Formula & Symmetry & System & Method & Result \\
\hline
monoclinic HfO2 & P21/c & C on O's site next to Zr on Hf's site & HSE06 & binding energy of the complex (> 0 is attractive) for EF = Ev + Eg/2 0.06 eV; binding energy of the complex (> 0 is attractive) for n-type limit, EF = Ec 0.00 eV; binding energy of the complex (> 0 is attractive) for neutral pair from neutral constituents 0.08 eV \\
AgZn2AlTe4 & I-42m & N on Te's site & r2SCAN+rVV10 with HSE06 band edges & (-/0) defect level above the top of the valence band 0.05 eV; (-/0) defect level below the bottom of the conduction band 2.03 eV \\